Computed values

1. Nb2V5Cu3 in P3m1: r2SCAN largest atomic magnetic moment 1.99 Bohr magnetons, magnetic polarization J 0.02 T, spin polarization ratio at the Fermi energy (absolute value) 1 %
2. Fe3Li2Te6Y in P-31m, trigonal: r2SCAN largest atomic magnetic moment 3.45 Bohr magnetons, magnetic polarization J 0.00 T, spin polarization ratio at the Fermi energy (absolute value) 0.00 %, lowest energy among non-FM spin configurations, referenced to FM -58 meV per magnetic atom
3. Al3Mo2Sr3 in Pmm2, orthorhombic: r2SCAN (remark: the magnetic order is undecided) largest atomic magnetic moment 0.06 Bohr magnetons, magnetic polarization J 0.01 T, spin polarization ratio at the Fermi energy (absolute value) 2 %
4. CrRb2Te2 in Cmce, orthorhombic: r2SCAN+rVV10 (remark: the magnetic order is undecided) largest atomic magnetic moment 3.84 Bohr magnetons, magnetic polarization J 0.00 T, spin polarization ratio at the Fermi energy (absolute value) 0.00 %, lowest energy among non-FM spin configurations, referenced to FM -0.8 meV per magnetic atom